First-principles data

We ran PBE0-D3(BJ) on the gas-phase reaction Co(MeCp)(cod) + H2 → CoH(cod) + MeCpH (cod: 1,5-cyclooctadiene) and found that its magnitude of the transition state's imaginary frequency is 896 cm-1, its H-H distance in the transition state (breaking bond) is 1.315 Å, its Co-C distance in the transition state (breaking bond) is 2.154 Å, its C-H distance in the transition state (forming bond) is 1.393 Å and its Co-H distance in the transition state (forming bond) is 1.528 Å.

When the gas-phase ligand-exchange reaction SiBr4 + Al(CH3)2Cl → SiBr3Cl + Al(CH3)2Br is calculated with transition-state theory with Eckart tunneling on r²SCAN-D4//ωB97X-D3(BJ) (remark: not checked against measurements), the log10 of the rate constant in cm³ molecule⁻¹ s⁻¹ (100 °C, high-pressure limit) is -24.1, the log10 of the rate constant in cm³ molecule⁻¹ s⁻¹ (200 °C, high-pressure limit) is -22.2, the log10 of the rate constant in cm³ molecule⁻¹ s⁻¹ (300 °C, high-pressure limit) is -20.9 and the log10 of the rate constant in cm³ molecule⁻¹ s⁻¹ (400 °C, high-pressure limit) is -20.0.

We ran hybrid DFT (HSE06) on the N_{C}–Vac_{C} center in 3C-carborundum (lowest-energy structure on the migration pathway) (remark: a rival form or path lies close; not checked against measurements) and found that its relaxation volume (charge +1, Fermi level at the valence band top) is -5.2 Å³ and its relaxation volume (charge +1, Fermi level at the conduction band bottom) is -5.6 Å³.

When the reaction O-H* + MoO2Cl2 → O-MoOCl2(OH)* at a full inhibitor layer of ethanol (bound by EtOH + OH* → C2H5O* + H2O; 4.7 per nm²), less one molecule per cell, on amorphous Ta2O5 surface bearing 4.7 OH groups per nm² (surface cell area 1.27 nm²) is calculated with r²SCAN+rVV10 (remark: one patch of a glass that a learned potential made; the slab has a lower form), the reacting H-O distance at the transition state (shorter of two) is 1.01 Å, the reacting H-O distance at the transition state (longer of two) is 1.61 Å and the reacting Mo-O distance at the transition state is 3.06 Å.

When the reaction BH3(g) → BH2* + H* (dissociative adsorption) at the two atoms of one dimer (bare Si and bare Si) on clean Si(001)-2×1, strained by −3.0% in its plane (2.22 nm² cell) is calculated with r²SCAN+rVV10 (remark: not checked against measurements), the adsorption energy before reaction (negative if bound) is -2.12 eV and the reaction energy (from the separated reactants to the product) is -2.08 eV.

We ran LAK on r²SCAN geometries on an O atom (bonded to 3 Ga; 3.54 Å from the defect) at an O vacancy holding one H (charge -1; as H on metal; the missing O was bonded to 3 Ga; nearest metals Ga at 1.5 Å, Ga at 1.7 Å, Ga at 2.1 Å, Ga at 3.2 Å and Ga at 3.4 Å) in amorphous Ga-Zn oxide (Ga:Zn = 5:1) (remark: such values missed their lab check; a learned potential made the glass; metals trap two of the electrons, and in HSE06 such forms are almost never as stable as charge +1) and found that its quadrupole coupling C_Q of ¹⁷O is 6.00 MHz.

When an unsupported 6-cation-layer (100) slab cleaved from ferroelectric o-Hf0.5Zr0.5O2 (Pca21) ([001] polar axis, Hf and Zr on alternating atomic planes, NH3 adsorbed on both surfaces at 2 per 26 Å² each) is calculated with r²SCAN+rVV10 (remark: not checked against measurements), the mean bond length of NH3 bound to 1 cation (at the polarization's positive face) is 2.45 Å, the mean Bader charge of NH3 bound to 1 cation (at the polarization's positive face) is 0.02 e, the mean bond length of O bound to 2 cations (at the polarization's positive face) is 2.04 Å, the mean Bader charge of O bound to 2 cations (at the polarization's positive face) is -1.31 e, the mean bond length of O bound to 3 cations (at the polarization's positive face) is 2.10 Å and the mean Bader charge of O bound to 3 cations (at the polarization's positive face) is -1.32 e.

We ran RPBE//r²SCAN+rVV10 on the reaction RuCpEt(CO)2 → Ru(C5H5)Et(CO)* + CO* (RuCpEt(CO)2 = dicarbonyl(cyclopentadienyl)(ethyl)ruthenium) on clean molybdenum (110) surface (surface cell area 1.12 nm²) (remark: not checked against measurements) and found that its reaction energy (from the separated reactants to the adsorbed products) is -1.65 eV.

When the point defect Pd_{Hf} in hafnium(IV) oxide (Pca21) is calculated with hybrid DFT (HSE06) (remark: less sure for a partly filled d or f shell; the carriers may be the host's own; a charge may not be stable; the host's gap may be too narrow), the transition level above valence band (+2/+1) is 0.53 eV and the transition level below conduction band (+2/+1) is 5.55 eV.

We ran DFT (r2SCAN) on the F_{O}–S_{O} center in α-quartz silicon(IV) oxide (charge state -1) and found that its Bader charge of O (one atom 4.0 Å from the defect's centre) is -1.61 e, its Bader charge of O (one atom 4.2 Å from the defect's centre) is -1.61 e and its Bader charge of Si (one atom 4.5 Å from the defect's centre) is 3.24 e.

We ran DFT (r2SCAN) on a substrate-free layer, 2.19 nm thick, parallel to the (100) plane of AlPt (P213) (N = 18 atomic layers, both surfaces ending in Al/Pt, truncated 0.92 Å above the next Al/Pt layer, T = 300 K, J ∥ lower-conductance in-plane <100> axis, atomic-sphere-projected weights) and found that its share of the ballistic conductance (layer 13 from the top, Al/Pt) is 4.5 %, its share of the ballistic conductance (layer 14 from the top, Al/Pt) is 5.7 %, its share of the ballistic conductance (layer 15 from the top, Al/Pt) is 7.1 %, its share of the ballistic conductance (layer 16 from the top, Al/Pt) is 6.8 %, its share of the ballistic conductance (layer 17 from the top, Al/Pt) is 11.1 % and its share of the ballistic conductance (layer 18 from the top, Al/Pt) is 10.4 %.

We ran rev-vdW-DF2//r²SCAN+rVV10 on the ligand transfer F* + HCl → Cl* + HF, which hands Cl to a top Zn atom (originally bonded to 4 F and 1 O) on fluorinated wurtzite ZnO(10-10), with 11.9 F per nm² (1.34 nm² cell) (remark: r2SCAN+rVV10 missed its lab check on barriers; the surface is metastable, as it has a lower form) and found that its activation barrier (from the adsorbed state) is 0.10 eV, its transition-state energy (relative to the separated reactants) is -0.18 eV and its reverse barrier (from the adsorbed products) is 0.22 eV.

We ran rev-vdW-DF2 on a single N-for-Ti substitution 4.7 Å under the terminating Si plane of C54 TiSi2(111) (unit cell with a < b < c, N leaves the site during geometry optimization) (remark: this method missed its lab check on pure metals; the clean surface is partly reconstructed) and found that its substitution energy (N taken from gaseous NH3 minus 3/2 H2, Ti returned to solid Ti) is 4.25 eV.

When tricarbonyl(2,3-dimethylbutadiene)ruthenium adsorbed on a full inhibitor layer of bis(dimethylamino)dimethylsilane (bound by SiMe2(NMe2)2 → SiC6H17N2* + ½ H2; 1.9 per nm²), less one molecule per cell, on clean ruthenium (0001) surface (surface cell area 1.57 nm²) is calculated with transition-state theory on r²SCAN+rVV10 (remark: not checked against measurements; with estimated vibrations), the Arrhenius activation energy of molecular desorption (250 °C) is 3.78 eV, the log10 of the prefactor of molecular desorption in s⁻¹ (250 °C) is 19.8, the log10 of the rate constant of molecular desorption in s⁻¹ (150 °C) is -25.3, the log10 of the rate constant of molecular desorption in s⁻¹ (250 °C) is -16.7 and the log10 of the rate constant of molecular desorption in s⁻¹ (350 °C) is -10.8.

When thermal MoSi2 ALD (MoO2Cl2 → Si2H6) on the Si-terminated (10-11) face of hexagonal-phase MoSi2 (doses: 10 Pa for 2 s then 100 Pa for 10 s, with 5 s purges) is calculated with a mean-field microkinetic model on rev-vdW-DF2 (worse than guessing on published processes) (remark: this model missed its lab check; some by-products' volatility is assumed; saturation is unsure, as dense layers rebuild the surface; no growth of MoSi2, with solid SiO2 favoured; that may be false, as this functional puts deposition too far uphill; not yet steady), the net Mo growth per cycle (100 °C) is 0.013 atoms/nm² and the net Si growth per cycle (100 °C) is 0.026 atoms/nm².

We ran B2GP-PLYP-D3(BJ)//ωB97X-D3(BJ) on the gas-phase dissociative ionization e⁻ + Ni(acac)2 → Ni(acac)⁺ + acac + 2 e⁻ (acac: acetylacetonato) (remark: not checked against measurements; a ground state's spin is unsure) and found that its thermochemical threshold energy at 0 K is 10.96 eV.

When NiAl(110), Al/Ni-terminated: cyclo[CH2CH2CH2CH2CH]* → cyclo[CH2CH2CH2CHCH]* + H* is calculated with optB88-vdW//rev-vdW-DF2 (remark: the same calculation in rev-vdW-DF2 missed its lab check), the activation barrier from the adsorbed reactant is 0.72 eV.

When gaseous ScCl2(SMe) (name: dichloro(methanethiolato)scandium) is calculated with B2GP-PLYP-D3(BJ)//ωB97X-D3(BJ) (remark: not checked against measurements), the vertical ionization energy is 9.50 eV, the adiabatic ionization energy is 8.91 eV, the vertical electron affinity is 1.25 eV, the adiabatic electron affinity is 1.49 eV and the anion vertical detachment energy is 1.73 eV.

When Pb4Pt (P4/nbm) (r2SCAN-relaxed structure) is calculated with DFT (r2SCAN), the product ρλ of resistivity and mean free path (constant mean free path, along a) is 16.4 ×10⁻¹⁶ Ω m², the product ρλ of resistivity and mean free path (constant mean free path, along c) is 15.1 ×10⁻¹⁶ Ω m² and the product ρλ of resistivity and mean free path (constant mean free path, from the conductivity's mean over directions) is 16.0 ×10⁻¹⁶ Ω m².

We ran DFT (r2SCAN) on wurtzite-type Al0.67Sc0.33N containing Si at 18.8% of cation sites and charge-balancing cation vacancies at 6.25% of cation sites (zero stress, one Al20Sc16Si9N48 special quasirandom structure (SQS)) and found that its static permittivity perpendicular to c (at fixed strain) is 10.03 and its static permittivity along c (at fixed strain) is 14.94.

When the gas-phase DEA reaction CFBr + e⁻ → CF⁻ + Br is calculated with CCSD(T)//ωB97X-D3(BJ) (remark: not checked against measurements), the thermochemical threshold energy at 0 K is 2.23 eV.

When an O atom (bonded to 1 In, 2 Ga and 1 Zn; 3.75 Å from the defect) at interstitial H (charge +1; as a hydroxyl; nearest metals Zn at 2.4 Å, Zn at 2.4 Å, In at 2.7 Å, In at 3.4 Å and Ga at 3.5 Å) in amorphous InGaZnO_x (In/Ga/Zn molar ratio 2/2/1) is calculated with DFT (r2SCAN) (remark: such values missed their lab check; a learned potential made the glass), the quadrupole coupling C_Q of ¹⁷O is 2.90 MHz and the field-gradient asymmetry η is 0.75.

We ran DFT-PBEsol on In-substituted rutile TiO2 with interstitial lithium (8-f.u. supercell, 1 In_Ti, 1 Li_i) (most stable configuration found, fully relaxed cell, P1 symmetry, parent rutile axes a ≤ b, monodomain response at 0 K and fixed strain) (remark: the same calculation in r2SCAN+rVV10 missed its lab check; functionals disagree on how polar it is; the cell is polar, so this may be a frozen ferroelectric's response; undoped rutile TiO2 comes out much too soft) and found that its mean static permittivity is 80.3, its static permittivity along a is 67.4, its static permittivity along b is 83.3 and its static permittivity along c is 90.2.

We ran LAK ΔSCF on r²SCAN geometries on an O atom (neighbours Ga at 1.87 Å (which has 4 O), Ga at 1.95 Å (4 O), Ga at 2.14 Å (5 O), Ga at 2.30 Å (6 O); 3.93 Å from the defect) at an O vacancy holding one H (charge +1; as H on metal; the missing O was bonded to 1 In and 2 Ga; nearest metals Ga at 1.9 Å, In at 2.5 Å, Ga at 2.9 Å, Ga at 2.9 Å and Ga at 3.3 Å) in amorphous InGaZnO_x (In/Ga/Zn molar ratio 1/4/1) (remark: not checked against measurements; a learned potential made the glass; without the cell's charged background, about 0.2 eV higher per unit of positive charge) and found that its core-level O 1s binding-energy shift (relative to its element's mean in the defect-free film) is 0.20 eV.